Computed values

Formula; Space group; Functional; Result
ScNi4In8; I4/mmm; r2SCAN; "stiffness coefficient c11 170 GPa; stiffness coefficient c12 79.9 GPa; stiffness coefficient c13 61.1 GPa; stiffness coefficient c33 151 GPa; stiffness coefficient c44 33.2 GPa; stiffness coefficient c66 45.6 GPa"
La2Ni16Al; R3m; r2SCAN; density of electronic states at ε_F 0.97 per eV per atom